Bi$_{12}$HfO$_{20}$ [No. 197], +3.6% equibiaxial strain in (001), other strain components zero by PET-OMAD-S (machine-learned potential) => strain energy E$_s$ 16.67 meV atom⁻¹, direction-averaged in-plane stress σ$_{ip}$ (positive for tension) 4.178 GPa
CuAl$_2$O$_4$ [No. 227], uniaxial ε_[001] = +1%, ε$_⊥$ = 0 by CHGNet 0.3.0 (machine-learned potential) => strain energy E$_s$ 0.663 meV atom⁻¹, applied uniaxial stress (σ > 0 for tension) 2.319 GPa
α-SrSiO$_3$ [No. 15], (010)-plane biaxial strain: -1.5% by r²SCAN => strain energy E$_s$ 3.409 meV atom⁻¹, direction-averaged in-plane stress σ$_{ip}$ (positive for tension) -2.268 GPa
La2Cu2AlInGa4 [Pmm2, no. 25], +0.75% biaxial strain parallel to (100) by MACE-MPA-0 (machine-learned potential) => strain energy E$_s$ 0.955 meV atom⁻¹, direction-averaged in-plane stress σ$_{ip}$ (positive for tension) 0.988 GPa
Hf$_2$SnSSe$_5$ [No. 156], (0001)-plane biaxial strain: +1% by PET-OMAD-S+D3(BJ) (machine-learned potential) => strain energy E$_s$ 1.861 meV atom⁻¹, direction-averaged in-plane stress σ$_{ip}$ (positive for tension) 1.292 GPa
Si [Ia-3], +3.6% uniaxial strain along [001], other dimensions held by HSE => strain energy E$_s$ 13.90 meV atom⁻¹, applied uniaxial stress (σ > 0 for tension) 6.792 GPa
Cd$_3$In$_2$Al [No. 65], -3.6% equibiaxial strain in (001), other strain components zero by r²SCAN (remark: doubtful) => strain energy E$_s$ 24.10 meV atom⁻¹
Fe$_5$PdNi$_6$ [No. 65], uniaxial strain ∥ [100]: -1.5% by EAM (force field) => strain energy E$_s$ 0.458 meV atom⁻¹, applied uniaxial stress (σ > 0 for tension) -0.784 GPa
C6H4BBrO2 [C2/c], -2.25% biaxial strain in the (001) plane by PET-OMAD-S+D3(BJ) (machine-learned potential) => strain energy E$_s$ 1.276 meV atom⁻¹, direction-averaged in-plane stress σ$_{ip}$ (positive for tension) -0.933 GPa
Pt$_2$CuAl [No. 10], uniaxial strain ∥ [001]: -1% by EAM (force field) (remark: doubtful: it relaxed to a cell whose proportions differ from the given one's by over 8%) => strain energy E$_s$ 0.795 meV atom⁻¹, applied uniaxial stress (σ > 0 for tension) -1.777 GPa
BeCuGaSe$_3$ [No. 9], (001)-plane biaxial strain: +1% by r²SCAN => strain energy E$_s$ 1.919 meV atom⁻¹, direction-averaged in-plane stress σ$_{ip}$ (positive for tension) 1.543 GPa
TiRh$_4$Al$_5$ [No. 123], (001)-plane biaxial strain: -0.75% by PET-OMat-S (machine-learned potential) => strain energy E$_s$ 1.278 meV atom⁻¹, direction-averaged in-plane stress σ$_{ip}$ (positive for tension) -1.947 GPa
C$_4$Cl$_4$S$_3$ [No. 2], (001)-plane biaxial strain: -1.5% by r2SCAN+rVV10 => strain energy E$_s$ 0.831 meV atom⁻¹, direction-averaged in-plane stress σ$_{ip}$ (positive for tension) -0.452 GPa
Ga4Al4Te3SeS4 [P3m1], -1.5% uniaxial strain along [11-20] by SevenNet-0+D3(BJ) (machine-learned potential) => strain energy E$_s$ 0.791 meV atom⁻¹, applied uniaxial stress (σ > 0 for tension) -0.695 GPa
Sr$_3$Mg$_2$P$_4$ [No. 12], (100)-plane biaxial strain: +2% by GGA-PBEsol => strain energy E$_s$ 6.382 meV atom⁻¹, direction-averaged in-plane stress σ$_{ip}$ (positive for tension) 2.147 GPa
Ca$_3$ZnO [No. 221], (110)-plane biaxial strain: -1% by MACE-MPA-0 (machine-learned potential) => strain energy E$_s$ 1.416 meV atom⁻¹, direction-averaged in-plane stress σ$_{ip}$ (positive for tension) -0.997 GPa